Q: What does DFT (PBEsol) give for Hf2Te3 (R-3, #148)?
A: The density of states N(E) averaged over approximately EF ± 0.4 eV is 0.461 states/eV per atom.

Task: estimate the HSE06 hybrid DFT result for CrCoGe (P63/mmc, #194).
Answer: density of states N(E) averaged over approximately EF ± 0.4 eV 0.338 states/eV per atom, spin polarization near the Fermi level 29.27 % and largest atomic spin magnetic moment 2.953 μ_B

Q: What does r2SCAN meta-GGA give for V_Au^{0} in Pt4PdAu (P4/mmm, #123) (calculated in a cell of 24 atoms)?
A: The density of states N(E) averaged over approximately EF ± 0.4 eV is 1.336 states/eV per atom.

Q: What does optPBE-vdW give for Pd substituting for Cu in KNa2Cu3P2 (R-3m) (1 in 12)?
A: The substitution energy E_sub is -0.05 eV.

Q: What does r2SCAN+SOC give for a (001)-oriented V11Ru surface (Immm, #71) (t_film = 6.2 Å) (remark: doubtful: it includes the strain energy of another functional's geometry)?
A: The E_surf is 2.93 J m⁻².

Task: estimate the WC result for the (110) surface of SrCaSn (F-43m) (8.2 Å film) (remark: doubtful: it includes the strain energy of another functional's geometry).
Answer: E_surf 0.61 J m⁻²

Task: estimate the HSE06+D3(BJ) result for NbMo3S7Se (Pm) (remark: doubtful).
Answer: density of states N(E) averaged over approximately EF ± 0.4 eV 0.187 states/eV per atom

Q: What does HSE06 hybrid DFT give for V_Ge^{0} (site 9 of 9) in Sn6Ge9Si (Cm, #8) (calculated in a cell of 32 atoms)?
A: The density of states N(E) averaged over approximately EF ± 0.4 eV is 0.179 states/eV per atom.

Q: What does r2SCAN meta-GGA give for a (010)-oriented AuSn4Sb surface (C2/c, #15) (t_film = 8.7 Å) (remark: doubtful)?
A: The density of states N(E) averaged over approximately EF ± 0.2 eV is 0.512 states/eV per atom.

Q: What does r2SCAN meta-GGA give for Ag4C4N4Te3S (Pm)?
A: The enthalpy of formation is 0.30 eV/atom.

Q: What does PET-OMat-S (machine-learned potential) give for Ca3Mg2Ag (P4/mmm, #123)?
A: The enthalpy of formation is -0.15 eV/atom.

Q: What does DFT (PBEsol) give for a (11-20)-oriented V2NAs surface (P63/mmc, #194) (t_film = 6.1 Å)?
A: The E_surf is 1.89 J m⁻².

Task: estimate the HSE06 hybrid DFT result for Ga substituting for Si in TaMn2Si (Fm-3m) (1 in 8) (remark: doubtful: it includes the strain energy of another functional's geometry).
Answer: substitution energy E_sub 0.21 eV

Q: What does r2SCAN meta-GGA give for Sc2Se3 (Pnma, #62)?
A: The cell volume per atom is 21.3 Å3/atom.

Task: estimate the r2SCAN+SOC result for Na_Zr (next to 8 In and 4 Zr) in Zr4AuIn3 (P4/mmm, #123) (substitution level 1/16).
Answer: density of states N(E) averaged over approximately EF ± 0.4 eV 0.622 states/eV per atom

Q: What does HSE06 hybrid DFT give for a (101)-oriented Cu8Si surface (I4/mmm, #139) (t_film = 13.1 Å)?
A: The calculated E_gap is 0.00 eV.

Task: estimate the DFT (PBEsol) result for Si3CN4 (Pm, #6).
Answer: enthalpy of formation -0.50 eV/atom

Q: What does LDA+U give for Mn_S^{0} in BaMnS2O8 (P321, #150) (calculated in a cell of 36 atoms)?
A: The total spin magnetic moment of the cell is 16 μ_B and the largest atomic spin magnetic moment is 4.458 μ_B.

Q: What does HSEsol give for UPd2Ge2 (I4/mmm, #139) (remark: not the ground state)?
A: The calculated E_gap is 0.00 eV.

Task: estimate the HSE06 hybrid DFT result for Ca_Sr (site 1 of 2) in SrAuP (P-6m2, #187) (substitution level 1/12).
Answer: density of states N(E) averaged over approximately EF ± 0.4 eV 0.124 states/eV per atom

Task: estimate the DFT (PBEsol) result for Cu_Ni in MgCeNi4 (F-43m, #216) (substitution level 1/32) (remark: doubtful).
Answer: total spin magnetic moment of the cell 0.320 μ_B and largest atomic spin magnetic moment 0.032 μ_B

Q: What does SevenNet-l3i5 (machine-learned potential) give for a (10-10)-oriented HfRuGa surface (P-62m, #189) (t_film = 12.1 Å)?
A: The E_surf is 1.45 J m⁻².

Task: estimate the r2SCAN+D3(BJ)-ATM result for a 2D sheet of HfSn2S3Se3 (R3, #146) (1-layer) (remark: doubtful).
Answer: E_vac − E_CBM 5.59 eV

Task: estimate the MS1 result for a thin (0001)-oriented layer of Cr2Mn (around 12 Å thick, {111} surface in the parent cubic setting).
Answer: work function Φ 4.05 eV

Q: What does PBEsol+DMFT give for V_Al^{0} (9-fold site) in CoAl5 (I4/mcm, #140) (calculated in a cell of 24 atoms)?
A: The largest local d moment surviving at long times in the paramagnet is 0.065 μ_B and the largest equal-time local magnetic moment of any d shell is 1.320 μ_B.

Q: What does r2SCAN meta-GGA give for AgAu3Sn (Cm, #8)?
A: The vt (polycrystal) is 0.869 km/s and the Debye temperature from elastic wave velocities is 111.2 K.

Q: What does r2SCAN meta-GGA give for Sn_S in galena (PbS) (Fm-3m, #225) (substitution level 1/16)?
A: The calculated HOMO-LUMO gap is 0.000 eV.

Task: estimate the DFT (PBEsol) result for O_i^{0} in La4Te2SeS (P2/m, #10) (calculated in a cell of 32 atoms).
Answer: density of states N(E) averaged over approximately EF ± 0.4 eV 0.520 states/eV per atom

Task: estimate the optPBE-vdW result for Ag4Cl2IBr (I-4, #82).
Answer: enthalpy of formation -0.53 eV/atom

Q: What does PET-OMAD-S (machine-learned potential) give for a (100)-oriented MgHg2SSe2 surface (Cmc21, #36) (t_film = 12.7 Å)?
A: The E_surf is 0.17 J m⁻².

Q: What does DFT (PBEsol) give for a (10-10)-oriented LaPtPdIn surface (P63mc, #186) (t_film = 8.0 Å)?
A: The density of states N(E) averaged over approximately EF ± 0.2 eV is 0.589 states/eV per atom.

Q: What does DFT (PBEsol) give for a (010)-oriented C54 RuAl2 surface (t_film = 12.0 Å)?
A: The E_surf is 2.63 J m⁻².